DFT results

Calculations on Rb2ScReO6 (Fm-3m) with r2SCAN, of the electrons alone, at long wavelengths yield a refractive index of 2.268 and a birefringence of 0.000. With r2SCAN, we obtain for SrMg2In2 (I4/mmm) a resistivity at 300 K of a square wire 8 nm wide in r2SCAN of 34.5 μΩ cm.